Task: estimate the optPBE-vdW result for a neutral N-on-C antisite in Ti₆CN (P3̄1c) (vs. pure elements, 48 atoms/cell) (remark: doubtful: it includes the strain energy of another functional's geometry).
Answer: energy of formation -2.30 eV

Q: What does HSE06 hybrid DFT give for the (001) surface of AmI2 (P21/c) (11.4 Å film)?
A: The magnetization M is 2.33 Bohr magnetons per atom.